NaGaH4 (Cmcm, no. 63) | r2SCAN | calculated least direct gap 5.55 eV
Na2LiNbO4 (Pc, no. 7) | r2SCAN | calculated least direct gap 5.16 eV
Zn3PCl3 (Pm, no. 6) | HSE06 | calculated least direct gap 2.75 eV
Cs2U2O7 (C2/m, no. 12) | r2SCAN | calculated least direct gap 1.93 eV
ThP2O7 (R-3m, no. 166) | HSE06 | calculated least direct gap 7.05 eV
Pd2TeSe3 (P1) | r2SCAN | calculated least direct gap 0.81 eV
Rb2CrO4 (C2/m, no. 12) | HSE06 | calculated least direct gap 4.59 eV
Ba2YO3Cl (P4/nmm, no. 129) | HSE06 | calculated least direct gap 4.95 eV
ZnCoSe2 (R3m, no. 160) | r2SCAN | calculated least direct gap 1.13 eV
MgAl2SnP4 (I-4) | r²SCANh | calculated least direct gap 2.33 eV | density 2.97 g/cm³ | energy above competing phases 13 meV/atom
AgCuSiS3 (Cc, no. 9) | r²SCANh | calculated least direct gap 2.67 eV | density 4.23 g/cm³ | energy above competing phases 10 meV/atom
AgMoO2F4 (P-1, no. 2) | HSE06 | calculated least direct gap 2.57 eV | density 3.77 g/cm³
Ca2(BH4)3Cl (C2221, no. 20) | r2SCAN | calculated least direct gap 5.66 eV
Li2CaF4 (P4/nmm, no. 129) | HSE06 | calculated least direct gap 9.78 eV
RhSbO4 (I41md, no. 109) | r2SCAN | calculated least direct gap 0.89 eV
As4O2S3 (P21/m) | r²SCAN+D4 | calculated least direct gap 2.22 eV
Ca2IrH5 (P4/nmm, no. 129) | HSE06 | calculated least direct gap 1.58 eV
Cu2ZnTiS4 (Pmn21, no. 31) | HSE06 | calculated least direct gap 1.92 eV
TlF3 (P63/m) | HSE06 | calculated least direct gap 3.73 eV | density 8.30 g/cm³ | energy above competing phases 64 meV/atom; vs measured: TlF3 (Pnma): density 8.65 g/cm³ (298 K)
delafossite YCuO2 (R-3m) | HSE06 | calculated least direct gap 4.01 eV
Rb2LuIO6 (Fm-3m, no. 225) | r2SCAN | calculated least direct gap 2.55 eV
KYPb (F-43m, no. 216) | HSE06 | calculated least direct gap 0.88 eV | density 4.81 g/cm³
Li2InGaTe4 (I-4, no. 82) | HSEsol | calculated least direct gap 2.47 eV | density 4.82 g/cm³ | energy above competing phases 1 meV/atom
chalcopyrite ZnGeAs2 (I-42d, no. 122) | HSE06 | calculated least direct gap 0.98 eV | density 5.25 g/cm³ | energy above competing phases -55 meV/atom; vs measured: band gap 1.15 eV (chalcopyrite, 300 K), density 5.32 g/cm³ (chalcopyrite)